## rhombohedral SrCs₂Te₂O₈ (R3̄m)
MS0 results
ΔH_f: -1.70 eV/atom

## cubic Ir₂FeCd (Fm3̄m)
HSE06 hybrid DFT results
remark: doubtful: it includes the strain energy of another functional's geometry
ΔH_f: -0.01 eV/atom

## rhombohedral PdNiSrSi (R3m)
DFT-LDA results
remark: doubtful: it includes the strain energy of another functional's geometry
ΔH_f: -0.59 eV/atom

## tetragonal Na₂GeI₄ (I4/mmm)
PET-OMAD-S (machine-learned potential) results
ΔH_f: -0.87 eV/atom